Computed values

Pt (space group Fm3̄m), bromine interstitial defect, in equilibrium with Br₂ at 1 bar, compound phases excluded | r2SCAN meta-GGA (remark: not checked against measurements; run without spin, though r2SCAN would give the crystal moments; the small cell strains the interstitial, raising its energy) | base-10 logarithm of the solid solubility of bromine at 100 °C in atoms per matrix atom: -96.5 | base-10 logarithm of the solid solubility of bromine at 400 °C in atoms per matrix atom: -55.7 | base-10 logarithm of the solid solubility of bromine at 800 °C in atoms per matrix atom: -36.8